Simulation summary

We ran PBEsol on HSE06 geometries on a Ta–Al defect pair (Ta_{Hf}–Al_{Hf}) in ordered Hf0.5Zr0.5O2 (Pc, monoclinic) (polar orthorhombic phase, Hf and Zr in alternate (001) planes, charge +1, spin 1/2, about C1 symmetry, nucleus: Zr with 7 O at 2.01 to 2.37 Å, 2.37 Å from the atom with the most spin) and found that its quadrupole coupling eQVzz/h of ⁹¹Zr is -44.8 MHz and its net spin on the atom (in its Voronoi cell) is -0.006 electrons.
When a Ga atom (with a share of the trapped electrons; neighbours O at 1.84, 1.87 and 1.90 Å; nearest metal Zn at 2.45 Å; 2.87 Å from the defect) at an O vacancy holding one H (charge -1; as H on metal; the missing O was bonded to 2 In and 2 Zn; nearest metals In at 2.2 Å, In at 2.3 Å, Zn at 2.4 Å, Ga at 2.9 Å and Zn at 3.0 Å) in amorphous In-Ga-Zn oxide (In:Ga:Zn = 2:1:3) is calculated with r2SCAN meta-GGA (remark: not checked against measurements; a learned potential made the glass; it may ionize in a larger cell; metals trap two of the electrons, and in HSE06 such forms are almost never as stable as charge +1; without the cell's charged background, about 0.2 eV higher per unit of positive charge; with the core hole its sign may differ), the initial-state Ga 1s binding-energy shift (relative to its element's mean in the defect-free film) is -0.27 eV and the initial-state Ga 1s binding-energy shift (relative to the same atom without the defect) is -0.17 eV.